{"compound": "triclinic PtS6Br2", "space_group": "P-1", "method": "r2SCAN+rVV10", "E_hull [meV/atom]": 51, "E_coh [eV atom⁻¹]": 3.18, "mass density [g/cm³]": 4.21, "DFT+SOC formation energy [eV atom⁻¹]": -0.110}
{"compound": "orthorhombic V3AuN", "space_group": "Imma", "method": "r²SCAN", "DOS at the Fermi level [per eV per atom]": 0.54}
{"compound": "CeRu4P12", "space_group": "Im-3", "method": "r²SCAN", "splitting between the top valence band and the next same-spin band [eV]": 0.00}
{"compound": "trigonal Ta10Ga6N", "space_group": "P-31m", "method": "r²SCAN", "absorptive part of the interband relative permittivity at 0.5 eV": 53, "absorptive part of the interband relative permittivity at 0.75 eV": 39, "absorptive part of the interband relative permittivity at 1 eV": 33, "absorptive part of the interband relative permittivity at 1.25 eV": 28, "absorptive part of the interband relative permittivity at 1.5 eV": 23, "absorptive part of the interband relative permittivity at 2 eV": 25}
{"compound": "rhombohedral Rh4AsP", "space_group": "R-3m", "method": "r²SCAN", "volume-normalised absorption cross-section of a small spherical particle in water over 400–700 nm [μm²/μm³]": 19, "volume-normalised absorption cross-section of a small spherical particle in water over 700–1350 nm [μm²/μm³]": 7.7}
{"compound": "monoclinic Na2MnHfTe4", "space_group": "P2/m", "method": "r2SCAN+rVV10", "electron effective mass [mₑ]": 0.41}
{"compound": "monoclinic Zn3AsICl2", "space_group": "Pm", "method": "HSE", "computed min. direct gap [eV]": 2.28, "computed E_gap with SO coupling [eV]": 2.26, "computed Eg^dir (with SOC) [eV]": 2.26}
{"compound": "rhombohedral BiIn4SnS8", "space_group": "R3m", "method": "r2SCAN+rVV10", "EFG tensor eigenvalue Vzz for Bi [×10²¹ V/m²]": -5.05, "(Vxx − Vyy)/Vzz at the Bi site": 0.00, "magnitude of the Bi quadrupole coupling constant [MHz]": 51.6, "highest NQR transition frequency for Bi [MHz]": 8.59, "EFG tensor eigenvalue Vzz for Sn [×10²¹ V/m²]": -3.48, "(Vxx − Vyy)/Vzz at the Sn site": 0.00}
{"compound": "monoclinic Cs3Rb3Zn2O5", "space_group": "Cm", "method": "r²SCAN", "Bader volume averaged over Cs sites [Å3]": 35.1, "Bader volume averaged over Rb sites [Å3]": 26.6, "Bader volume averaged over Zn sites [Å3]": 16.0, "Bader volume averaged over O sites [Å3]": 18.6}
{"compound": "Cs2RbGaBr4", "space_group": "Imma", "method": "r2SCAN+rVV10 shifted to the HSE06 gap", "a-axis refractive index at 589 nm": 1.80, "n (E ∥ b, λ = 589 nm)": 1.82, "nc(589 nm)": 1.82}
{"compound": "rhombohedral MgPt6Ga8", "space_group": "R-3", "method": "r²SCAN", "average interband contribution to Im(ε) in the 800–2500 nm range": 21}
{"compound": "Mn3GaC2", "space_group": "P63/mmc", "method": "r²SCAN", "color coordinate L*": 78, "CIELAB a* (+ red, − green)": 1, "CIE 1976 b* coordinate": 1, "CIELAB chroma C*": 2}
{"compound": "triclinic TlMoHCl6", "space_group": "P1", "method": "r2SCAN+U+rVV10 shifted to the HSE06 gap", "long-wavelength index of refraction": 2.06, "high-frequency dielectric constant ε∞": 4.23, "refractive index n (λ = 589 nm)": 2.29, "long-wavelength refractive-index anisotropy": 0.219, "birefringence (λ = 589 nm)": 0.555, "direct absorption onset at α = 1 μm⁻¹ [eV]": 2.19}
{"compound": "monoclinic Sc3MgN", "space_group": "C2/m", "method": "r²SCAN", "Sc-3d N(EF) per eV per Sc atom": 0.72, "N-2p N(EF) per eV per N atom": 0.041}
{"compound": "cubic MgPtZn2", "space_group": "Fm-3m", "method": "r²SCAN", "Bader volume averaged over Mg sites [Å3]": 5.4, "Bader volume averaged over Pt sites [Å3]": 24.7, "Bader volume averaged over Zn sites [Å3]": 14.5}
{"compound": "Gd2O2(CO3)", "space_group": "Ama2", "method": "r²SCAN", "splitting between the top valence band and the next same-spin band [eV]": 0.00}